DFT results

Calculations on monoclinic Cd7ZnS8 (space group #8) with Stillinger-Weber (force field) yield a formation energy referenced to the P63mc phases of ZnS and CdS of 10.42 meV atom⁻¹.